Simulation summary

interstitial O near the interface of monoclinic HfO2(001) on amorphous SiO2, 5.1 Å into the monoclinic HfO2 from interface 2, bonded to 3 Hf + 1 O at charge +2, bonded to 3 Hf at charge -2 by HISS (remark: one site in one model; the defect moves or rebonds away from this site; the same calculation in HSE06 missed its lab check) => CTL (0/-2) relative to the m-HfO2 VBM 2.38 eV